[DFT-r2SCAN] CuMg₃O₄ (Pm3̄m, No. 221), +0.5% biaxial strain in the (001) plane: mass density = 4.489 g/cm3, mean NN distance = 2.088 Å, minimum first-shell distance around Cu = 2.088 Å, longest Cu bond length in the first coordination shell = 2.107 Å, (001) out-of-plane strain = -0.373 %